Calculated properties

Calculations on Mg at the Σ7 (321)[-111] symmetric tilt grain boundary in fcc Rh (one solute atom per 0.81 nm²) with r2SCAN meta-GGA (remark: this method missed its lab check) yield a segregation energy from a substitutional site in bulk Rh (negative if bound) (most stable site) of -0.18 eV.